Compound & Space group & Method & Remark & Calculated band gap E$_g$ [eV] \\
\hline
La$_4$Pd$_2$ThTe$_8$ & Pm & hybrid DFT (HSE06) & - & 0.52 \\
CaTb2S4 & I-42d & hybrid DFT (HSE06) & 4f levels left out & 3.06 \\
CsPt$_3$In$_4$Ga & P6/mmm & hybrid DFT (HSE06) & - & 0.00 \\
Li2CaTiO4 & I-42m & DFT (r2SCAN) & - & 4.97 \\
HgZnTe2 & P-4m2 & hybrid DFT (HSE06) & - & 0.97 \\
Ca2SnGeTe4 & R3m & r2SCAN+rVV10 & - & 1.01 \\
Ti$_2$Cr$_2$AlC$_3$ MAX phase & - & DFT (r2SCAN) & - & 0.00 \\
NaHfO(AsO$_4$) & Pna2$_1$ & hybrid DFT (HSE06) & - & 5.48 \\
K$_3$LuH$_6$ & P2$_1$/c & hybrid DFT (HSE06) & - & 4.24 \\
K4Cu2Te2S & C2/c & r2SCANh & - & 2.89 \\
SrAu$_2$O$_4$ & I4$_1$/a & hybrid DFT (HSE06) & - & 3.25 \\
Ag$_2$WTe$_4$ & I-42m & DFT (r2SCAN) & - & 0.64 \\